When the W0.5Mo0.5S2/HfSe2 vdW heterojunction is calculated with HSE06 with r2SCAN's spin-orbit shift, the calculated bandgap of the bottom layer is 1.132 eV and the calculated bandgap of the top layer is 2.051 eV.
When arsenene on WSTe is calculated with HSE06 with r2SCAN's spin-orbit shift, the calculated bandgap of the bottom layer is 1.649 eV and the calculated bandgap of the top layer is 2.117 eV.
We ran HSE06 with r2SCAN's spin-orbit shift on the W0.5Mo0.5Se2/WSe2 vdW heterojunction and found that its calculated bandgap of the bottom layer is 1.720 eV and its calculated bandgap of the top layer is 1.759 eV.
We ran HSE06 with r2SCAN's spin-orbit shift on the MoSe2/HfNCl vdW heterojunction and found that its calculated bandgap of the bottom layer is 3.373 eV and its calculated bandgap of the top layer is 1.795 eV.
We ran HSE06 with r2SCAN's spin-orbit shift on the MoSeS/ZrSe2 vdW heterojunction and found that its calculated bandgap of the bottom layer is 1.075 eV and its calculated bandgap of the top layer is 1.938 eV.
When the W0.25Mo0.75Te2/PtTeS vdW heterojunction is calculated with HSE06 with r2SCAN's spin-orbit shift (remark: unreliable, as it has next to no gap), the calculated bandgap of the bottom layer is 1.230 eV and the calculated bandgap of the top layer is 1.328 eV.
We ran HSE06 with r2SCAN's spin-orbit shift on ZrSe3 on PdSe2 and found that its calculated bandgap of the bottom layer is 2.252 eV and its calculated bandgap of the top layer is 1.222 eV.
When the W0.25Mo0.75S2/ZrS2 vdW heterojunction is calculated with HSE06 with r2SCAN's spin-orbit shift, the calculated bandgap of the bottom layer is 1.981 eV and the calculated bandgap of the top layer is 2.064 eV.
We ran HSE06 with r2SCAN's spin-orbit shift on the GaS/WSi2N4 vdW heterojunction and found that its calculated bandgap of the bottom layer is 2.730 eV and its calculated bandgap of the top layer is 3.297 eV.
We ran HSE06 with r2SCAN's spin-orbit shift on the HfNBr/GaS vdW heterojunction and found that its calculated bandgap of the bottom layer is 3.297 eV and its calculated bandgap of the top layer is 2.972 eV.
When the PtTeSe/W0.75Mo0.25S2 vdW heterojunction is calculated with HSE06 with r2SCAN's spin-orbit shift, the calculated bandgap of the bottom layer is 2.048 eV and the calculated bandgap of the top layer is 1.131 eV.
We ran HSE06 with r2SCAN's spin-orbit shift on the W0.25Mo0.75Te2/HfS2 vdW heterojunction (remark: unreliable, as it has next to no gap) and found that its calculated bandgap of the bottom layer is 2.007 eV and its calculated bandgap of the top layer is 1.328 eV.
When the W0.75Mo0.25S2/PtTeS vdW heterojunction is calculated with HSE06 with r2SCAN's spin-orbit shift, the calculated bandgap of the bottom layer is 1.230 eV and the calculated bandgap of the top layer is 2.048 eV.
We ran HSE06 with r2SCAN's spin-orbit shift on HfSeS on PdSe2 and found that its calculated bandgap of the bottom layer is 2.252 eV and its calculated bandgap of the top layer is 1.411 eV.
When the SnS/In2Se3-oct vdW heterojunction is calculated with HSE06 with r2SCAN's spin-orbit shift (remark: unreliable, as it has next to no gap), the calculated bandgap of the bottom layer is 1.504 eV and the calculated bandgap of the top layer is 2.126 eV.
When the PtSeS/WSi2N4 vdW heterojunction is calculated with HSE06 with r2SCAN's spin-orbit shift, the calculated bandgap of the bottom layer is 2.730 eV and the calculated bandgap of the top layer is 2.111 eV.
When the ZrSeS/GeSe vdW heterojunction is calculated with HSE06 with r2SCAN's spin-orbit shift (remark: unreliable, as it has next to no gap), the calculated bandgap of the bottom layer is 1.819 eV and the calculated bandgap of the top layer is 1.376 eV.
We ran HSE06 with r2SCAN's spin-orbit shift on the WTe2/SnS vdW heterojunction and found that its calculated bandgap of the bottom layer is 2.126 eV and its calculated bandgap of the top layer is 1.139 eV.
We ran HSE06 with r2SCAN's spin-orbit shift on the WTeS/PdS2 vdW heterojunction and found that its calculated bandgap of the bottom layer is 2.214 eV and its calculated bandgap of the top layer is 1.649 eV.
When the W0.75Mo0.25Se2/PtSTe vdW heterojunction is calculated with HSE06 with r2SCAN's spin-orbit shift, the calculated bandgap of the bottom layer is 1.230 eV and the calculated bandgap of the top layer is 1.741 eV.
We ran HSE06 with r2SCAN's spin-orbit shift on MoSe2 on In2Se3-down and found that its calculated bandgap of the bottom layer is 1.504 eV and its calculated bandgap of the top layer is 1.795 eV.
When the WTeS/WTeSe vdW heterojunction is calculated with HSE06 with r2SCAN's spin-orbit shift, the calculated bandgap of the bottom layer is 1.493 eV and the calculated bandgap of the top layer is 1.649 eV.
We ran HSE06 with r2SCAN's spin-orbit shift on WTe2 on HfS2 (remark: unreliable, as it has next to no gap) and found that its calculated bandgap of the bottom layer is 2.007 eV and its calculated bandgap of the top layer is 1.139 eV.
When SnSe2 on CdPSe3 is calculated with HSE06 with r2SCAN's spin-orbit shift, the calculated bandgap of the bottom layer is 2.368 eV and the calculated bandgap of the top layer is 1.452 eV.
We ran HSE06 with r2SCAN's spin-orbit shift on In2Se3-oct on GeI2 and found that its calculated bandgap of the bottom layer is 2.665 eV and its calculated bandgap of the top layer is 1.504 eV.
When the MgPSe3/BiOI vdW heterojunction is calculated with HSE06 with r2SCAN's spin-orbit shift, the calculated bandgap of the bottom layer is 2.015 eV and the calculated bandgap of the top layer is 3.039 eV.
We ran HSE06 with r2SCAN's spin-orbit shift on the ZrS2/ZrSSe vdW heterojunction and found that its calculated bandgap of the bottom layer is 1.376 eV and its calculated bandgap of the top layer is 1.981 eV.
When the PtSe2/PtTeS vdW heterojunction is calculated with HSE06 with r2SCAN's spin-orbit shift, the calculated bandgap of the bottom layer is 1.230 eV and the calculated bandgap of the top layer is 1.741 eV.
We ran HSE06 with r2SCAN's spin-orbit shift on the SnSe2/MoSi2N4 vdW heterojunction and found that its calculated bandgap of the bottom layer is 2.396 eV and its calculated bandgap of the top layer is 1.452 eV.
We ran HSE06 with r2SCAN's spin-orbit shift on the HfNI/SnSe vdW heterojunction and found that its calculated bandgap of the bottom layer is 1.510 eV and its calculated bandgap of the top layer is 1.367 eV.
We ran HSE06 with r2SCAN's spin-orbit shift on the MoS2/WSe2 vdW heterojunction and found that its calculated bandgap of the bottom layer is 1.720 eV and its calculated bandgap of the top layer is 2.074 eV.
When the Sb2Te3/SnS2 vdW heterojunction is calculated with HSE06 with r2SCAN's spin-orbit shift (remark: unreliable, as it has next to no gap), the calculated bandgap of the bottom layer is 2.457 eV and the calculated bandgap of the top layer is 0.718 eV.